Relaxed structures from a DFT study of interstitial N at the threading edge (a-type) dislocation in GaN (P63mc)

They can include metastable forms and reference structures, such as a clean host or a free molecule. Learned potentials proposed many of the starting structures, and made any amorphous part.

The defect in the perfect supercell (Ga336N337, charge +1, net moment 2 μB), relaxed in r2SCAN:
673
Lattice="17.5099 -19.2996 0 20.6935 19.2996 0 0 0 10.3674" pbc="T T T"
Ga 17.51 -17.785 0.027
Ga 22.324 -14.698 0.002
Ga 11.128 -11.939 0.003
Ga 14.279 -11.871 0.009
Ga 17.511 -11.903 0.013
Ga 20.743 -11.87 0.009
Ga 23.894 -11.937 0.003
Ga 12.716 -9.16 0.002
Ga 15.914 -9.162 0.006
Ga 19.108 -9.162 0.006
Ga 22.306 -9.159 0.003
Ga 14.323 -6.418 -0.001
Ga 17.511 -6.416 0.001
Ga 20.699 -6.418 -0.001
Ga 33.391 4.599 0.002
Ga 15.692 -14.503 0.133
Ga 19.329 -14.502 0.133
N 17.511 -17.471 1.925
N 7.958 -6.435 1.947
N 27.064 -6.432 1.948
N 30.246 -6.437 1.946
N 6.367 -3.68 1.945
N 9.549 -3.674 1.948
N 12.733 -3.673 1.949
N 22.288 -3.673 1.949
N 25.473 -3.674 1.948
N 28.655 -3.677 1.946
N 31.837 -3.681 1.944
N 1.595 -0.94 1.936
N 4.775 -0.923 1.944
N 7.958 -0.919 1.948
N 11.141 -0.918 1.948
N 14.326 -0.917 1.948
N 17.51 -0.917 1.948
N 20.695 -0.918 1.948
N 23.88 -0.918 1.948
N 27.064 -0.919 1.947
N 30.246 -0.921 1.947
N 33.43 -0.925 1.944
N 36.61 -0.94 1.935
N 3.187 1.841 1.945
N 9.55 1.838 1.949
N 12.734 1.838 1.948
N 15.918 1.837 1.947
N 19.103 1.837 1.947
N 22.287 1.837 1.947
N 25.471 1.836 1.947
N 28.655 1.836 1.948
N 35.018 1.84 1.944
N 11.143 4.594 1.948
N 14.326 4.593 1.947
N 17.51 4.591 1.946
N 20.694 4.591 1.946
N 23.878 4.591 1.946
N 27.061 4.592 1.948
N 12.735 7.349 1.947
N 15.918 7.347 1.946
N 19.102 7.345 1.945
N 22.286 7.346 1.945
N 25.47 7.347 1.947
N 28.652 7.35 1.95
N 11.144 10.108 1.948
N 14.326 10.103 1.946
N 17.51 10.1 1.944
N 20.694 10.099 1.944
N 23.878 10.101 1.945
N 27.061 10.104 1.947
N 15.917 12.856 1.944
N 19.102 12.853 1.942
N 22.286 12.853 1.943
N 25.47 12.857 1.945
N 17.508 15.608 1.942
N 20.694 15.606 1.94
N 23.88 15.609 1.943
N 15.875 -14.67 2.031
N 19.146 -14.669 2.031
N 22.295 -14.7 1.955
N 11.14 -11.944 1.955
N 14.316 -11.927 1.962
N 17.511 -11.935 1.965
N 20.706 -11.926 1.962
N 23.882 -11.942 1.956
N 9.548 -9.189 1.95
N 12.727 -9.179 1.955
N 15.916 -9.18 1.959
N 19.106 -9.18 1.959
N 22.294 -9.178 1.956
N 25.473 -9.187 1.951
N 11.139 -6.428 1.95
N 14.324 -6.426 1.953
N 17.511 -6.426 1.954
N 20.697 -6.426 1.953
N 23.883 -6.427 1.951
N 15.918 -3.672 1.95
N 19.103 -3.672 1.95
N 6.367 1.839 1.951
N 31.837 1.837 1.951
N 7.963 4.597 1.952
N 30.242 4.595 1.951
N 33.42 4.599 1.954
N 9.553 7.353 1.95
Ga 14.289 -15.636 2.619
Ga 17.511 -15.609 2.554
Ga 20.732 -15.635 2.62
Ga 12.725 -12.859 2.599
Ga 22.296 -12.857 2.599
Ga 15.909 -12.812 2.632
Ga 19.113 -12.811 2.633
Ga 11.137 -10.103 2.593
Ga 14.317 -10.084 2.601
Ga 17.511 -10.084 2.601
Ga 20.705 -10.083 2.602
Ga 23.885 -10.101 2.593
Ga 27.065 -10.108 2.589
Ga 9.549 -7.35 2.588
Ga 28.654 -7.354 2.586
Ga 12.73 -7.339 2.592
Ga 15.917 -7.336 2.594
Ga 19.105 -7.336 2.594
Ga 22.292 -7.338 2.593
Ga 25.473 -7.348 2.589
Ga 4.781 -4.608 2.584
Ga 7.96 -4.598 2.586
Ga 11.142 -4.59 2.588
Ga 14.326 -4.586 2.59
Ga 17.511 -4.585 2.59
Ga 20.696 -4.586 2.59
Ga 23.881 -4.588 2.588
Ga 27.062 -4.595 2.587
Ga 30.243 -4.6 2.584
Ga 3.193 -1.859 2.583
Ga 35.011 -1.859 2.583
Ga 6.372 -1.845 2.585
Ga 9.552 -1.838 2.587
Ga 12.735 -1.834 2.587
Ga 15.919 -1.833 2.588
Ga 19.103 -1.833 2.588
Ga 22.287 -1.834 2.587
Ga 25.471 -1.836 2.587
Ga 28.652 -1.841 2.586
Ga 31.833 -1.847 2.584
Ga 1.615 0.895 2.573
Ga 4.785 0.91 2.586
Ga 7.964 0.917 2.588
Ga 11.145 0.919 2.587
Ga 14.327 0.92 2.587
Ga 17.511 0.921 2.586
Ga 20.695 0.92 2.586
Ga 23.878 0.919 2.586
Ga 27.06 0.917 2.586
Ga 30.241 0.914 2.587
Ga 33.42 0.908 2.586
Ga 36.589 0.895 2.573
Ga 6.381 3.675 2.594
Ga 9.557 3.675 2.589
Ga 12.737 3.675 2.587
Ga 15.919 3.675 2.586
Ga 19.102 3.674 2.585
Ga 22.286 3.674 2.585
Ga 25.468 3.673 2.586
Ga 28.648 3.673 2.588
Ga 31.824 3.674 2.594
Ga 7.966 6.436 2.592
Ga 11.146 6.432 2.588
Ga 14.327 6.43 2.586
Ga 17.51 6.428 2.584
Ga 20.694 6.428 2.584
Ga 23.877 6.428 2.585
Ga 27.059 6.43 2.587
Ga 30.239 6.433 2.591
Ga 12.735 9.186 2.586
Ga 15.918 9.183 2.584
Ga 19.102 9.181 2.583
Ga 22.286 9.181 2.584
Ga 25.469 9.184 2.585
Ga 28.651 9.188 2.588
Ga 14.324 11.939 2.584
Ga 17.508 11.935 2.583
Ga 20.694 11.934 2.582
Ga 23.879 11.936 2.583
Ga 27.063 11.941 2.586
Ga 15.913 14.69 2.583
Ga 19.1 14.686 2.581
Ga 22.288 14.687 2.581
Ga 20.694 17.438 2.578
N 17.511 -15.634 4.529
N 11.143 -10.108 4.545
N 23.879 -10.107 4.546
N 27.061 -10.11 4.542
N 9.552 -7.353 4.541
N 25.47 -7.351 4.542
N 28.652 -7.355 4.539
N 12.734 -7.345 4.545
N 15.918 -7.344 4.547
N 19.103 -7.344 4.547
N 22.288 -7.345 4.545
N 4.781 -4.606 4.536
N 7.961 -4.598 4.539
N 11.142 -4.592 4.541
N 14.326 -4.59 4.542
N 17.511 -4.589 4.543
N 20.695 -4.589 4.543
N 23.879 -4.591 4.541
N 27.062 -4.595 4.539
N 30.244 -4.599 4.537
N 3.191 -1.854 4.534
N 35.013 -1.855 4.533
N 6.369 -1.842 4.537
N 9.551 -1.838 4.54
N 12.734 -1.835 4.54
N 15.918 -1.835 4.541
N 19.103 -1.835 4.54
N 22.287 -1.835 4.54
N 25.471 -1.837 4.539
N 28.654 -1.84 4.538
N 31.835 -1.844 4.537
N 1.613 0.894 4.511
N 4.777 0.914 4.54
N 7.959 0.918 4.541
N 11.142 0.919 4.54
N 14.326 0.92 4.54
N 17.51 0.92 4.539
N 20.695 0.92 4.539
N 23.879 0.919 4.539
N 27.063 0.918 4.539
N 30.246 0.916 4.54
N 33.428 0.913 4.54
N 36.592 0.893 4.511
N 6.369 3.676 4.547
N 9.551 3.675 4.542
N 12.734 3.675 4.54
N 15.918 3.675 4.538
N 19.102 3.674 4.538
N 22.287 3.674 4.538
N 25.471 3.674 4.539
N 28.654 3.674 4.541
N 31.836 3.674 4.546
N 7.96 6.433 4.545
N 11.142 6.431 4.54
N 14.325 6.43 4.538
N 17.51 6.429 4.537
N 20.694 6.429 4.537
N 23.879 6.429 4.538
N 27.063 6.43 4.54
N 30.246 6.431 4.544
N 12.733 9.186 4.539
N 15.917 9.184 4.537
N 19.102 9.183 4.536
N 22.287 9.183 4.537
N 25.471 9.184 4.538
N 28.655 9.187 4.541
N 14.324 11.94 4.537
N 17.509 11.938 4.535
N 20.694 11.937 4.535
N 23.88 11.939 4.536
N 27.064 11.941 4.538
N 15.914 14.693 4.535
N 19.101 14.692 4.533
N 22.288 14.692 4.533
N 20.694 17.446 4.529
N 14.312 -15.633 4.559
N 20.709 -15.632 4.559
N 12.736 -12.867 4.551
N 22.286 -12.865 4.552
N 15.918 -12.843 4.569
N 19.104 -12.843 4.57
N 14.324 -10.099 4.553
N 17.511 -10.099 4.554
N 20.697 -10.098 4.553
Ga 17.51 -17.52 5.091
Ga 15.898 -14.692 5.143
Ga 19.123 -14.691 5.143
Ga 22.3 -14.7 5.196
Ga 11.137 -11.944 5.185
Ga 14.312 -11.93 5.197
Ga 17.511 -11.925 5.208
Ga 20.709 -11.929 5.198
Ga 23.885 -11.942 5.186
Ga 9.548 -9.189 5.181
Ga 12.727 -9.179 5.185
Ga 15.916 -9.175 5.189
Ga 19.105 -9.175 5.189
Ga 22.295 -9.178 5.186
Ga 25.474 -9.186 5.182
Ga 7.959 -6.436 5.178
Ga 11.139 -6.428 5.181
Ga 14.324 -6.424 5.183
Ga 17.511 -6.422 5.184
Ga 20.697 -6.423 5.184
Ga 23.883 -6.426 5.181
Ga 27.064 -6.433 5.179
Ga 30.245 -6.438 5.177
Ga 6.369 -3.683 5.176
Ga 9.55 -3.675 5.178
Ga 12.734 -3.671 5.18
Ga 15.918 -3.67 5.181
Ga 19.104 -3.669 5.181
Ga 22.288 -3.671 5.18
Ga 25.472 -3.674 5.179
Ga 28.653 -3.679 5.177
Ga 31.834 -3.685 5.175
Ga 1.598 -0.949 5.165
Ga 4.78 -0.929 5.176
Ga 7.961 -0.921 5.178
Ga 11.143 -0.918 5.179
Ga 14.327 -0.916 5.179
Ga 17.511 -0.916 5.179
Ga 20.695 -0.916 5.179
Ga 23.879 -0.918 5.178
Ga 27.062 -0.92 5.178
Ga 30.243 -0.924 5.177
Ga 33.424 -0.931 5.175
Ga 36.606 -0.949 5.165
Ga 3.191 1.825 5.183
Ga 6.372 1.835 5.181
Ga 9.553 1.837 5.18
Ga 12.736 1.838 5.178
Ga 15.919 1.838 5.178
Ga 19.103 1.838 5.178
Ga 22.286 1.837 5.178
Ga 25.469 1.836 5.178
Ga 28.652 1.835 5.179
Ga 31.833 1.833 5.18
Ga 35.014 1.824 5.182
Ga 7.966 4.596 5.183
Ga 11.146 4.594 5.179
Ga 14.328 4.593 5.178
Ga 17.511 4.592 5.177
Ga 20.694 4.591 5.177
Ga 23.877 4.591 5.177
Ga 27.059 4.592 5.179
Ga 30.239 4.594 5.182
Ga 33.415 4.598 5.195
Ga 12.736 7.349 5.178
Ga 15.919 7.347 5.176
Ga 19.102 7.345 5.176
Ga 22.286 7.345 5.176
Ga 25.469 7.347 5.177
Ga 9.555 7.353 5.181
Ga 28.65 7.35 5.18
Ga 11.145 10.108 5.179
Ga 14.326 10.102 5.176
Ga 17.509 10.099 5.175
Ga 20.694 10.098 5.175
Ga 23.878 10.1 5.176
Ga 27.061 10.104 5.178
Ga 15.916 12.854 5.175
Ga 19.101 12.851 5.173
Ga 22.286 12.851 5.174
Ga 25.471 12.855 5.175
Ga 17.506 15.603 5.172
Ga 20.694 15.602 5.17
Ga 23.882 15.604 5.172
N 17.511 -17.563 7.025
N 15.917 -14.699 7.114
N 19.105 -14.699 7.114
N 22.281 -14.703 7.149
N 11.143 -11.946 7.138
N 14.323 -11.941 7.147
N 20.698 -11.94 7.148
N 23.879 -11.945 7.139
N 9.55 -9.19 7.134
N 12.73 -9.183 7.137
N 15.918 -9.182 7.142
N 19.103 -9.182 7.142
N 22.291 -9.182 7.137
N 25.472 -9.188 7.135
N 7.959 -6.435 7.131
N 11.14 -6.429 7.133
N 14.325 -6.428 7.136
N 17.511 -6.427 7.137
N 20.696 -6.427 7.136
N 23.882 -6.428 7.134
N 27.063 -6.433 7.132
N 30.245 -6.437 7.13
N 6.367 -3.68 7.129
N 9.549 -3.675 7.131
N 12.733 -3.673 7.133
N 15.918 -3.672 7.134
N 19.103 -3.672 7.134
N 22.288 -3.673 7.133
N 25.472 -3.674 7.131
N 28.655 -3.677 7.13
N 31.837 -3.682 7.128
N 1.598 -0.953 7.117
N 36.606 -0.954 7.117
N 4.776 -0.924 7.129
N 7.958 -0.92 7.131
N 11.141 -0.918 7.132
N 14.326 -0.918 7.132
N 17.51 -0.918 7.132
N 20.695 -0.918 7.132
N 23.88 -0.919 7.131
N 27.064 -0.919 7.131
N 30.246 -0.921 7.13
N 33.429 -0.925 7.129
N 3.177 1.835 7.14
N 6.364 1.837 7.134
N 9.549 1.838 7.133
N 12.733 1.838 7.132
N 15.918 1.837 7.131
N 19.103 1.837 7.13
N 22.287 1.836 7.13
N 25.472 1.836 7.131
N 28.656 1.836 7.132
N 31.841 1.835 7.133
N 35.028 1.834 7.139
N 7.958 4.596 7.136
N 11.142 4.594 7.132
N 14.326 4.592 7.13
N 17.51 4.591 7.13
N 20.695 4.591 7.13
N 23.879 4.591 7.13
N 27.063 4.592 7.132
N 30.247 4.594 7.135
N 33.434 4.595 7.149
N 12.734 7.349 7.131
N 15.918 7.346 7.129
N 19.102 7.345 7.129
N 22.286 7.345 7.129
N 25.471 7.347 7.13
N 28.654 7.349 7.133
N 9.552 7.352 7.134
N 11.144 10.107 7.132
N 14.326 10.102 7.129
N 17.509 10.099 7.128
N 20.694 10.098 7.127
N 23.879 10.1 7.128
N 27.062 10.103 7.13
N 15.916 12.854 7.127
N 19.101 12.851 7.126
N 22.287 12.851 7.126
N 25.471 12.855 7.128
N 17.507 15.602 7.123
N 20.694 15.601 7.123
N 23.881 15.603 7.124
N 17.511 -11.939 7.16
Ga 17.511 -15.703 7.447
Ga 1.601 0.876 7.742
Ga 36.604 0.876 7.742
Ga 14.332 -15.626 7.773
Ga 20.69 -15.625 7.773
Ga 12.729 -12.861 7.781
Ga 15.916 -12.853 7.778
Ga 19.106 -12.853 7.778
Ga 22.293 -12.859 7.782
Ga 11.139 -10.105 7.775
Ga 14.322 -10.092 7.776
Ga 17.511 -10.088 7.786
Ga 20.7 -10.091 7.777
Ga 23.883 -10.103 7.776
Ga 27.064 -10.109 7.772
Ga 9.55 -7.351 7.772
Ga 28.653 -7.354 7.77
Ga 12.731 -7.342 7.774
Ga 15.918 -7.338 7.777
Ga 19.104 -7.338 7.777
Ga 22.291 -7.34 7.774
Ga 25.472 -7.348 7.772
Ga 4.782 -4.611 7.766
Ga 7.961 -4.598 7.769
Ga 11.142 -4.59 7.771
Ga 14.326 -4.587 7.773
Ga 17.511 -4.586 7.774
Ga 20.696 -4.586 7.773
Ga 23.88 -4.589 7.771
Ga 27.062 -4.595 7.77
Ga 30.243 -4.601 7.768
Ga 3.196 -1.865 7.759
Ga 35.008 -1.866 7.759
Ga 6.372 -1.844 7.768
Ga 9.552 -1.838 7.77
Ga 12.735 -1.835 7.771
Ga 15.919 -1.833 7.771
Ga 19.103 -1.833 7.771
Ga 22.287 -1.834 7.771
Ga 25.47 -1.837 7.77
Ga 28.652 -1.841 7.769
Ga 31.832 -1.846 7.767
Ga 4.78 0.911 7.771
Ga 7.962 0.917 7.771
Ga 11.144 0.919 7.771
Ga 14.327 0.92 7.77
Ga 17.511 0.92 7.77
Ga 20.695 0.92 7.77
Ga 23.878 0.919 7.77
Ga 27.061 0.917 7.77
Ga 30.243 0.914 7.77
Ga 33.425 0.909 7.771
Ga 6.373 3.674 7.773
Ga 9.554 3.675 7.772
Ga 12.736 3.675 7.77
Ga 15.919 3.674 7.769
Ga 19.102 3.674 7.769
Ga 22.286 3.673 7.769
Ga 25.469 3.673 7.769
Ga 28.651 3.673 7.771
Ga 31.832 3.672 7.772
Ga 7.964 6.435 7.774
Ga 11.145 6.431 7.771
Ga 14.327 6.429 7.769
Ga 17.51 6.428 7.768
Ga 20.694 6.427 7.768
Ga 23.877 6.428 7.769
Ga 27.06 6.429 7.77
Ga 30.241 6.432 7.774
Ga 12.735 9.186 7.769
Ga 15.917 9.182 7.768
Ga 19.101 9.181 7.767
Ga 22.286 9.181 7.767
Ga 25.47 9.183 7.769
Ga 28.652 9.187 7.771
Ga 14.324 11.938 7.768
Ga 17.508 11.934 7.766
Ga 20.694 11.933 7.765
Ga 23.88 11.935 7.766
Ga 27.063 11.939 7.769
Ga 15.912 14.688 7.765
Ga 19.099 14.684 7.763
Ga 22.289 14.684 7.763
Ga 20.694 17.431 7.756
N 17.51 -16.129 9.36
N 14.334 -15.612 9.738
N 20.688 -15.611 9.738
N 12.729 -12.859 9.737
N 22.292 -12.858 9.737
N 15.879 -12.77 9.736
N 19.143 -12.769 9.736
N 11.141 -10.104 9.729
N 14.312 -10.062 9.729
N 17.511 -10.08 9.738
N 20.709 -10.061 9.729
N 23.881 -10.103 9.729
N 27.062 -10.11 9.725
N 9.551 -7.351 9.725
N 28.652 -7.355 9.723
N 12.729 -7.333 9.726
N 15.918 -7.334 9.73
N 19.104 -7.334 9.73
N 22.293 -7.332 9.727
N 25.472 -7.349 9.725
N 4.787 -4.614 9.719
N 7.961 -4.597 9.722
N 11.141 -4.588 9.724
N 14.326 -4.586 9.726
N 17.511 -4.585 9.726
N 20.696 -4.586 9.726
N 23.881 -4.587 9.724
N 27.062 -4.595 9.723
N 30.243 -4.6 9.721
N 3.211 -1.879 9.712
N 34.994 -1.88 9.712
N 6.371 -1.841 9.721
N 9.551 -1.836 9.723
N 12.734 -1.834 9.724
N 15.918 -1.833 9.724
N 19.103 -1.833 9.724
N 22.287 -1.834 9.723
N 25.471 -1.836 9.723
N 28.653 -1.84 9.722
N 31.833 -1.843 9.721
N 1.636 0.828 9.705
N 36.569 0.827 9.705
N 4.773 0.92 9.725
N 7.958 0.918 9.724
N 11.142 0.92 9.723
N 14.326 0.921 9.723
N 17.51 0.921 9.723
N 20.695 0.92 9.723
N 23.879 0.919 9.723
N 27.063 0.918 9.723
N 30.246 0.916 9.723
N 33.432 0.918 9.724
N 6.376 3.673 9.726
N 9.553 3.675 9.725
N 12.735 3.675 9.723
N 15.918 3.675 9.722
N 19.102 3.674 9.722
N 22.286 3.674 9.722
N 25.47 3.674 9.722
N 28.652 3.673 9.724
N 31.829 3.671 9.726
N 7.963 6.433 9.728
N 11.143 6.431 9.724
N 14.326 6.43 9.722
N 17.51 6.429 9.721
N 20.694 6.428 9.721
N 23.878 6.428 9.722
N 27.062 6.429 9.723
N 30.243 6.431 9.727
N 12.733 9.185 9.722
N 15.916 9.183 9.721
N 19.101 9.182 9.72
N 22.287 9.182 9.72
N 25.471 9.184 9.722
N 28.654 9.186 9.724
N 14.322 11.937 9.72
N 17.507 11.935 9.719
N 20.694 11.935 9.718
N 23.881 11.936 9.72
N 27.066 11.939 9.722
N 15.908 14.685 9.718
N 19.097 14.685 9.717
N 22.291 14.685 9.717
N 20.694 17.429 9.713
N 17.51 -15.089 10.081
Ga 9.545 -9.187 10.365
Ga 25.478 -9.184 10.365
Ga 7.958 -6.435 10.362
Ga 11.136 -6.422 10.365
Ga 23.886 -6.42 10.365
Ga 27.065 -6.431 10.362
Ga 30.244 -6.438 10.36
Ga 6.37 -3.683 10.36
Ga 9.55 -3.673 10.362
Ga 12.733 -3.669 10.364
Ga 15.918 -3.667 10.364
Ga 19.104 -3.667 10.364
Ga 22.289 -3.669 10.364
Ga 25.473 -3.671 10.362
Ga 28.653 -3.678 10.361
Ga 31.833 -3.685 10.359
Ga 1.622 -1.007 10.353
Ga 36.582 -1.008 10.353
Ga 4.782 -0.929 10.358
Ga 7.962 -0.921 10.362
Ga 11.144 -0.917 10.362
Ga 14.327 -0.915 10.363
Ga 17.511 -0.915 10.363
Ga 20.695 -0.915 10.362
Ga 23.879 -0.917 10.362
Ga 27.062 -0.919 10.362
Ga 30.242 -0.924 10.361
Ga 33.422 -0.93 10.358
Ga 3.183 1.83 10.364
Ga 6.373 1.833 10.366
Ga 9.554 1.837 10.363
Ga 12.736 1.838 10.362
Ga 15.919 1.838 10.362
Ga 19.103 1.838 10.361
Ga 22.286 1.837 10.361
Ga 25.47 1.837 10.361
Ga 28.651 1.835 10.362
Ga 31.832 1.831 10.365
Ga 35.021 1.829 10.363
Ga 7.972 4.597 10.366
Ga 11.147 4.594 10.363
Ga 14.328 4.593 10.361
Ga 17.511 4.592 10.36
Ga 20.694 4.591 10.36
Ga 23.877 4.591 10.361
Ga 27.058 4.592 10.362
Ga 30.234 4.594 10.366
Ga 12.737 7.349 10.362
Ga 15.919 7.346 10.36
Ga 19.102 7.345 10.359
Ga 22.285 7.345 10.36
Ga 25.468 7.346 10.361
Ga 9.558 7.354 10.365
Ga 28.648 7.35 10.364
Ga 11.146 10.108 10.362
Ga 14.326 10.101 10.36
Ga 17.509 10.097 10.359
Ga 20.694 10.096 10.358
Ga 23.878 10.098 10.359
Ga 27.06 10.102 10.362
Ga 15.913 12.848 10.359
Ga 19.1 12.846 10.357
Ga 22.287 12.846 10.357
Ga 25.474 12.85 10.36
Ga 17.497 15.586 10.357
Ga 20.694 15.586 10.355
Ga 23.89 15.587 10.358
